DFT (PBEsol) run on monoclinic PdNi2Se2 (C2/m, no. 12), neutral missing Ni atom, 40-site supercell, all Δμ = 0 relative to the elemental phases finished: formation energy E_f = 0.59 eV
WC run on orthorhombic Nb5Si3 (pentaniobium trisilicide) (Fmmm, no. 69), As-on-Si substitution (9-fold site), 1 out of 12 finished: DOS within ~0.4 eV of EF = 0.466 states/eV per atom
HSEsol+SOC run on monoclinic Hf2Pt3S7Se3 (Cm, no. 8), ultrathin sheet, layer count 1 finished: theoretical lowest direct bandgap = 1.492 eV
r2SCAN+SOC run on trigonal W2RuIr4Cu (P3m1, no. 156), (11-20) facet, t_film = 6.8 Å finished: DOS within ~0.2 eV of EF = 0.974 states/eV per atom
HSE06 hybrid DFT run on ScAuSi (P-6m2), (11-20) surface, 8.4 Å film finished: theoretical E_gap = 0.00 eV
PET-MAD-S 1.6 (machine-learned potential) run on monoclinic In6NP3As2 (Cm, no. 8) finished: bulk modulus B0 = 68 GPa
r2SCAN+rVV10+SOC run on monoclinic WB (tungsten monoboride) (C2/c, no. 15), In-on-W substitution, 1 out of 14 (remark: doubtful: it includes the strain energy of another functional's geometry) finished: substitutional energy = 3.94 eV
r2SCAN+SOC run on InGa3BP5 (R3m) (remark: doubtful: it includes the strain energy of another functional's geometry) finished: formation energy from the elements = -0.28 eV atom⁻¹
HSEsol run on monoclinic Mg2Nb2O7 (C2/m, no. 12) finished: theoretical lowest direct bandgap = 5.226 eV
HSE06 hybrid DFT run on monoclinic CdHg7S4Se4 (Pm, no. 6), neutral S-on-Se antisite (site 1 of 4), 32-site supercell, all Δμ = 0 relative to the elemental phases (remark: doubtful: it includes the strain energy of another functional's geometry) finished: formation energy E_f = 0.14 eV
DFT (PBEsol) run on rhombohedral KNa2AcI6 (R3, no. 146), neutral Ac-on-Na antisite (site 1 of 2), calculated in a cell of 30 atoms finished: total spin magnetic moment of the cell = 2 Bohr magnetons, largest on-site spin moment = 0.391 Bohr magnetons
MACE-MPA-0 (machine-learned potential) run on ZrNbMn2 (P4/mmm) finished: Voigt–Reuss–Hill shear modulus = 65.88 GPa, Young's modulus (Voigt–Reuss–Hill average) = 174.8 GPa, C11 = 318.2 GPa, C12 = 97.41 GPa, C13 = 103.4 GPa, C33 = 271.1 GPa
HSE06 hybrid DFT run on tetragonal Mg2CdZn2Te5 (I-4m2, no. 119), (100) facet, t_film = 6.7 Å finished: theoretical E_gap = 2.47 eV
DFT-LDA run on orthorhombic Hf2AlSi2 (Immm, no. 71), (100) facet, t_film = 3.8 Å (remark: doubtful: the cells may differ in a second way, such as a distortion that only some of them made, so their differences needn't come from the stated change) finished: work function Φ = 4.59 eV
r2SCAN+SOC run on trigonal Mo2SSe2Te (P3m1, no. 156), neutral missing Mo atom (next to 3 S and 3 Se), calculated in a cell of 24 atoms (remark: doubtful) finished: total spin magnetic moment of the cell = 0.418 Bohr magnetons, largest on-site spin moment = 0.275 Bohr magnetons, maximum on-site orbital magnetic moment (absolute value) = 0.017 Bohr magnetons
HISS+SOC run on rhombohedral ordered MgS0.5Te0.5 (R3m, no. 160), (11-20) facet, t_film = 8.5 Å finished: ionization energy = 6.35 eV